compound & space group & case & method & remark & result \\
\hline
bare rutile TiO$_2$(110) & - & ordered monolayer of the carboxylic acid C12H24O2 (R-COOH → RCOO* + H*, R = undecyl, H* on a surface anion), 3.49 molecules per nm², 2 per cell & rev-vdW-DF2 & this kind of calculation missed its lab check; sensitive to the slab's thickness & height of the monolayer's topmost atom above that of the uncoated surface, excluding hydrogen atoms 11.1 Å \\
intact Ge–O bond near the interface between GeO$_2$ and Ge(001) & - & 1.4 Å into the amorphous GeO2 from interface 1, total charge 0, reaction: among the atoms of Ge-O + H2O, a step that breaks Ge-O and O-H and forms Ge-O and O-H & HSE06 & one path at one site in one model; a more direct path may be much lower; more than one step, with one saddle converged; not checked against measurements & forward reaction barrier 0.70 eV; reverse barrier 0.39 eV \\
pristine monoclinic ZrO$_2$($\bar{1}$11) & - & Cl atom (bonded to 3 Zr of the surface) of the adsorbed product of the step SiCl3* → SiCl2* + Cl* (earlier: Si2Cl6 dissociates at its bond to SiCl3; SiCl3 = trichlorosilyl), coverage 0.75 per nm² & r²SCAN on r²SCAN+rVV10 geometries & the product may have lower forms & Bader effective charge of chlorine in the ground state -0.70 e; Bader charge of Cl with the core hole (hole charge included) 0.00 e; number of electrons gained by the adsorbate on core-hole formation from Bader analysis, which overestimates the charge transfer 0.23 \\
InP(110) at zero adsorbate coverage & - & etch step *InCl + HCl(g) → *InCl-Cl + H (on 1 P), where Cl is shared with In (HCl splitting its H-Cl bond; once the site has reacted with 1 HCl), 1.47 nm² cell & r²SCAN+rVV10 & the saddle covers only a later part of the step & net Bader charge on the reacting In atom at the saddle point 1.31 e; net Bader charge on the reacting P atom at the saddle point -0.12 e; net Bader charge on the reacting Cl atom at the saddle point -0.68 e; net Bader charge on the reacting H atom at the saddle point -0.47 e \\
indium gallium oxide (amorphous, 1 In per 2 Ga) & - & In atom (bonded to 6 O; 3.75 Å from the defect) at an O vacancy (charge +2; the missing O was bonded to 2 In and 1 Ga; nearest metals Ga at 2.2 Å, In at 2.5 Å, Ga at 2.5 Å, In at 2.9 Å and In at 3.5 Å) & LAK on r²SCAN geometries & such values missed their lab check, which had only other elements; a learned potential made the glass & indium-115 quadrupolar coupling C_Q 185 MHz \\
Zn2SnO4 (P4122) with Zr on 12.5% of the Zn sites (3.1×10²¹ cm⁻³) & - & periodic array of neutral dopants, site beside 4 O, at the undoped r2SCAN lattice, site symmetry 1, no spin-orbit coupling & r²SCAN & not checked against measurements; the host is distorted throughout the cell; another form is close in energy, and other methods may prefer it; one dopant per cell can't show mixed charge states & host-band free-carrier count per dopant 0.00 \\
indium zinc oxide (amorphous, 1 In per 2 Zn) & - & Zn atom (with a share of the trapped electrons; neighbours O at 1.97, 1.97 and 2.22 Å; nearest metal Zn at 2.36 Å; 2.2 Å from the defect) at interstitial H (charge -1; as a hydroxyl; nearest metals Zn at 2.2 Å, Zn at 2.5 Å, Zn at 2.6 Å, In at 2.8 Å and In at 2.9 Å) & r²SCAN & such values missed their lab check; a learned potential made the glass; it may ionize in a larger cell; metals trap two of the electrons, and in HSE06 such forms are almost never as stable as charge +1 & C_Q(⁶⁷Zn) 19.9 MHz; asymmetry parameter of the nuclear quadrupole interaction 0.64 \\
amorphous InGaZnO4 with 6.9 OH per nm² & - & band of the skeletal bend at Al bonded to four O (mixed with the Ga-O stretch of O bonded to Al, Ga and Zn; the higher in wavenumber of 2 such; one mode per cell) at the reacting site after the step O-AlMe(OiPr)* + H2O → O-Al(OH)(OiPr)* + CH4 (earlier: AlMe2(OiPr) monomer binds at O-H and loses Me as CH4), 1.2 nm² cell & GGA-PBEsol & such values missed their lab check in r2SCAN+rVV10; one small patch, and a learned potential made the glass; the product may have lower forms; less sure, as it couples to atoms that were held & ω$_{harm}$ 514 cm-1 \\
an O vacancy holding one H in amorphous In-Y oxide (In:Y = 5:1) & - & mean over sites & HISS & a learned potential made the glass; not checked against measurements & ΔE$_r$ per H, empty vacancy (charge 0) + H$_2$(g) → filled vacancy (charge +1), Fermi level at the conduction-band minimum, negative = exothermic -0.26 eV; ΔE$_r$ per H, empty vacancy (charge +2) + H$_2$(g) → filled vacancy (charge +1), Fermi level at the conduction-band minimum, negative = exothermic -0.52 eV \\
amorphous In-Ga-Zn-O (In:Ga:Zn = 1:2:1) & - & O atom (bonded to 2 Ga and 2 Zn; 3.30 Å from the defect) at an O vacancy (charge 0; the missing O was bonded to 2 Ga and 1 Zn; nearest metals Zn at 1.6 Å, Ga at 1.7 Å, Ga at 2.3 Å, Ga at 2.8 Å and Zn at 3.7 Å) & r²SCAN & not checked against measurements; a learned potential made the glass; with the core hole its sign may differ & O 1s binding energy shift in the initial-state approximation, relative to the O mean in the pristine film 0.51 eV; initial-state ΔBE(O 1s) vs. the same atom without the defect 0.06 eV \\
β-Ga$_2$O$_3$ & C2/m & S$_{O}$ defect, charge +3, spin 1/2, on the O site with 3 Ga at a mean 1.91 Å, about C1 symmetry, nucleus: Ga with 5 O at 1.89 to 2.03 Å and 1 S at 2.51 Å, 2.51 Å from the atom with the most spin & r²SCAN on HSE06 geometries & this charge is never the stable one; the isotropic part lacks core polarization; in a test radical the isotropic part was over 25% off the all-electron value & ⁶⁹Ga isotropic hyperfine coupling -45.7 MHz; anisotropic part (A∥ − a$_{iso}$)/2 of the ⁶⁹Ga hyperfine interaction 3.91 MHz \\
3C-GaP & - & H$_{i}$-Si$_{Ga}$, charge 0, C3v symmetry, local vibrational mode: the 2nd highest of 4, a bend or wag of H across its bond to Si, 2-fold degenerate & r²SCAN & - & deuterium isotopic shift Δν in the harmonic approximation (D substituted for the defect H) -273.4 cm-1; harmonic isotopic frequency ratio ω_H/ω$_D$ (D substituted for the H atom of the defect) 1.398 \\